- Ru2Ga [P21/m, No. 11]: PBEsol+DMFT calculated band gap 0.00 eV
- Pd3Ge [Pnma, No. 62], (010) facet, d_slab = 11.6 Å: HISS calculated band gap 0.00 eV
- IrPtCo6Si4 [Pm, No. 6]: HSE06 hybrid DFT calculated band gap 0.00 eV
- Y2MnAsO8 [I-4m2, No. 119], (100) facet, d_slab = 3.5 Å: r²SCAN+rVV10 electron affinity 4.49 eV
- Mg6Sc6Zr2Ti [Fmmm]: SevenNet-0 (machine-learned potential) elastic Debye temperature 246.1 K
- Hf3S2SeTe3 [R3, No. 146]: HSE06+D3(BJ) calculated band gap 0.32 eV
- Cs4BaSrCd2As4 [I-42m, No. 121]: r2SCAN meta-GGA volume 37.2 Å³/atom
- Pt9AgCu2 [P4/mmm, No. 123]: r2SCAN meta-GGA lattice constant a 3.904 Å, lattice constant c 11.67 Å
- NbVO5 [P21/m], (010) surface, 7.4 Å film: HSE06 hybrid DFT surface energy 0.55 J/m2
- FeCu2Al4 [Fmmm, No. 69]: TM density of states within about 0.4 eV of the Fermi level 0.489 states/eV per atom
- Cd3ZnSn2O8 [Pm], neutral Sn vacancy (site 2 of 2), 28-atom cell: r²SCAN+D3(BJ) net spin moment of the cell 4 μB, largest spin moment on one atom 0.834 μB
- NbCl2BrI [Immm, No. 71], neutral copper interstitial (Cu_i), 30-atom supercell: optB86b-vdW net spin moment of the cell 0.954 μB, largest spin moment on one atom 0.234 μB
- YSc6InN8 [R3m, No. 160], neutral vacancy on the scandium sublattice (V_Sc) (site 5 of 6), 48-atom supercell: HSE06 hybrid DFT (remark: doubtful: the moment doesn't fit the electron count, so bands are partly filled on this k-mesh) calculated widest gap near the Fermi level 0.737 eV, calculated gap between filled and empty levels 0.000 eV, net spin moment of the cell 2.5 μB, largest spin moment on one atom 0.526 μB
- SrCa4O5 [C2/m], P substituting for O (next to 4 Ca and 2 Sr), 1 in 15: AM05 net spin moment of the cell 0.999 μB, largest spin moment on one atom 0.312 μB
- ReSTe [I-4m2, No. 119], ruthenium incorporated on the rhenium sublattice (Ru_Re), sublattice concentration 1/8: mTASK net spin moment of the cell 1.007 μB, largest spin moment on one atom 0.438 μB
- Sc3Ga [P63/mmc], (0001) surface, 9.8 Å film: MS0 density of states within about 0.2 eV of the Fermi level 1.361 states/eV per atom
- Ba3Cu6Si2Ge [C2/m, No. 12]: DFT (PBEsol) volume 20.9 Å³/atom
- Ir3Cu2 [R-3m, No. 166], (10-11) facet, d_slab = 6.9 Å: r²SCAN+SOC density of states within about 0.2 eV of the Fermi level 1.011 states/eV per atom
- HfWS4 [P21, No. 4], (100) facet, d_slab = 5.6 Å: PET-MAD-S 1.6 (machine-learned potential) surface energy 0.01 J/m2
- LaZnAl [Pnma, No. 62]: vdW-DF3-opt1 density of states within about 0.4 eV of the Fermi level 0.599 states/eV per atom
- ordered KI0.25Cl0.75 [Pm-3m, No. 221]: DFT (PBEsol) longitudinal speed of sound in a polycrystal 3.393 km/s, transverse speed of sound in a polycrystal 1.892 km/s, elastic Debye temperature 193.0 K
- MgCd2Zn5O8 [Pm]: mBJ mean electron effective mass 0.34 m_e
- TiPd2In [Fm-3m], (110) surface, 9.0 Å film: r²SCAN+rVV10+SOC (remark: doubtful: it includes the strain energy of another functional's geometry) surface energy 1.69 J/m2
- IrCoCu2Al6 [P3m1, No. 156], platinum incorporated on the iridium sublattice (Pt_Ir), sublattice concentration 1/4: r2SCAN meta-GGA substitution energy -0.28 eV